[r²SCAN] Ag (silver) [Fm-3m], In_Ag–Pd_Ag defect pair, supercell, N_sites = 108 (remark: not checked against measurements; only an order of magnitude, with no vibrational entropy): equilibrium log₁₀[c_pair/(c_1 c_2)] in dilute solution at 100 °C (c_1 and c_2 for unpaired atoms, all concentrations per host atom) = 2.6, equilibrium log₁₀[c_pair/(c_1 c_2)] in dilute solution at 400 °C (c_1 and c_2 for unpaired atoms, all concentrations per host atom) = 1.9
[r²SCAN] amorphous InGaZnO4, Ga atom (bonded to 5 O; 3.96 Å from the defect) at an O vacancy holding one H (charge +1; as H on metal; the missing O was bonded to 2 In, 1 Ga and 1 Zn; nearest metals Ga at 1.7 Å, In at 2.4 Å, Zn at 2.6 Å, In at 2.8 Å and Zn at 3.2 Å) (remark: such values missed their lab check; a learned potential made the glass): ⁷¹Ga quadrupole coupling constant (C_Q) = -6.7 MHz, asymmetry parameter η of the electric field gradient tensor = 0.64
[r²SCAN] amorphous W64B20N16 with one W atom replaced by Mo, average over sites (remark: a learned potential made the glass): Bader charge on the Mo atom = 0.63 e, volume enclosed by the zero-flux surfaces around Mo = 13.5 Å³, magnetic moment per Mo atom = 0.0 μ_B, NN distance around Mo = 2.11 Å
[PBE0-D3(BJ)/SMD//B3LYP-D4] Si-Si bond scission by HF2⁻(aq) in Si(OSiH3)(SiH3)2-SiH3 (a molecular model of Si under native oxide), 3 additional explicit water molecules, 1 M etchant, direct pathway without adduct formation (remark: this method missed its lab check): relative Gibbs energy of the pre-reactive complex (25 °C, separated reactants as zero) = 33.4 kJ/mol, G(TS1) − G(separated reactants) for Si–F formation, Si–Si cleavage and H transfer at 25 °C = 103.4 kJ/mol, ΔG of the intermediate vs. separated reactants (bond broken, new group bound to the center, 25 °C) = 86.3 kJ/mol, relative Gibbs energy of the post-reaction complex (25 °C, separated reactants as zero) = -51.6 kJ/mol
[r²SCAN] antipolar Pbca phase of Hf0.5Zr0.5O2, in-plane lattice fixed to the polar phase's (111) plane at -2% biaxial strain, most stable orientation of this phase, one Hf16Zr16O64 special quasirandom structure (remark: not checked against measurements): shortest cell edge in the pseudocubic setting = 4.996 Å, length of the middle pseudocubic axis = 5.045 Å, largest pseudocubic lattice parameter = 5.213 Å
[r²SCAN] amorphous Ga2O3, Ga atom (bonded to 4 O; 2.93 Å from the defect) at an O vacancy holding one H (charge +1; as H on metal; the missing O was bonded to 3 Ga; nearest metals Ga at 1.7 Å, Ga at 2.0 Å, Ga at 2.0 Å, Ga at 2.9 Å and Ga at 3.1 Å) (remark: such values missed their lab check; a learned potential made the glass): ⁷¹Ga quadrupole coupling constant (C_Q) = 26.5 MHz, asymmetry parameter η of the electric field gradient tensor = 0.67
[r2SCAN+rVV10//rev-vdW-DF2] Mo((CH3)3CN)(NH3)* → Mo(NH3)* + (CH3)3CN* on the Mo/N-terminated β-Mo2N(001) surface (remark: the same calculation in rev-vdW-DF2 missed its lab check; the program warned about an electronic state; the barrier may be too low, as DFT didn't follow the whole path): reaction barrier measured from the adsorbed reactant = 1.04 eV
[r2SCAN+rVV10] a-Si3N4 surface bearing 4.3 NH2 groups and 4.3 NH groups per nm², hexafluoroacetylacetone (enol) adsorbed, in-plane cell area 1.16 nm² (remark: one patch of a glass that a learned potential made; the slab has a lower form): supercell dipole moment change due to adsorption, positive when the positive end points to the vacuum = -0.26 e Å, zero-point energy correction to the adsorption energy = 0.02 eV, harmonic-limit adsorption entropy at 250 °C, 1 bar = -194 J/(mol K)
[RPBE//rev-vdW-DF2] AlH2(N(CH3)2) on the Al/Sc-terminated Al3Sc(111) surface (remark: the same calculation in rev-vdW-DF2 missed its lab check): adsorption energy (negative values indicate binding) = -1.10 eV, energy of formation from Al(s), CH4(g), NH3(g) and H2(g) = 1.67 eV
[rev-vdW-DF2] vacancy of Pd in free-standing monolayer PdS2 (pentagonal) (remark: such values missed their lab check): (-1/-2) charge transition level above the VBM = 2.01 eV, (-1/-2) charge transition level below the CBM = -0.72 eV, position of the -1/-2 defect transition level relative to E_vac = -3.77 eV
[rev-vdW-DF2 with spin-orbit coupling] monolayer H-MoTe2 on a polar monolayer of α-In2Se3, 2×2 on √3×√3 cells, rotated by 30°, the polar layer strained to fit, as the polar layer's dipole switches from away from H-MoTe2 to toward it (remark: not checked against measurements; rough, as the gap is nearly or fully closed): change in the mean electrostatic potential at H-MoTe2's atoms relative to the polar layer's = 0.762 V
[r2SCAN on HSE06 geometries] bixbyite indium oxide [Ia-3], nearest-neighbor F_i–F_O pair, charge +1, spin 1/2, about C1 symmetry, nucleus: In with 6 O at 2.09 to 2.22 Å, 2.09 Å from the atom with the most spin: ¹¹⁵In nuclear quadrupole coupling constant = 185 MHz, net spin within the atom's Voronoi cell = -0.004 electrons
[r2SCAN+rVV10] α-cristobalite SiO2(101) with 4.9 Q³ silanols/nm², C atom (in C12H31AlN3; bonded to 3 H and C; 1.6 Å above the adsorbate-free surface's top heavy atom; one of 3 alike) of reacted Al(NEt2)3 (turned into C12H31AlN3 (with H from the slab, on O)), coverage = 0.61/nm2 (remark: other products may be lower): carbon–hydrogen bond length = 1.09 Å, C–C bond length = 1.52 Å
[r2SCAN+rVV10] hydroxylated rutile SnO2(110), with 4.7 terminal OH and 4.7 bridging OH per nm², after replacing 9.3 OH per nm² by F, reaction OH(surface) + 1/2 F2(g) → F(surface) + 1/2 O2(g) + 1/2 H2(g), 1.29 nm² cell (remark: not checked against measurements; sensitive to the slab's thickness): mean energy of reaction for building up this coverage from zero = -0.33 eV
[GGA-PBEsol] rutile cell of 8 TiO2 formula units in which 1 Al and 1 Ta occupy Ti sites, lowest-energy ordering identified, epitaxial (110) film strained biaxially by +2%, P1, parent rutile axes with a ≤ b, single-domain state at T = 0 K, strain held fixed (remark: the same calculation in r2SCAN+rVV10 missed its lab check; for one orientation of the dopants; the cell is polar, so this may be a frozen ferroelectric's response; undoped rutile TiO2 comes out much too soft): ⟨ε_s⟩ = 166, static out-of-plane permittivity = 132, static ε_r (E ∥ a) = 111, static permittivity ε_b = 167, static permittivity parallel to the c axis = 221
[HSE] hexagonal lanthanum oxide [P-3m1], Cu_La, most stable geometry for each charge state (remark: not checked against measurements): relaxation volume in charge state -1 with the Fermi level at the valence band maximum = -3.0 Å³, trace of the relaxation volume tensor for q = -1, E_F at the CBM = -3.8 Å³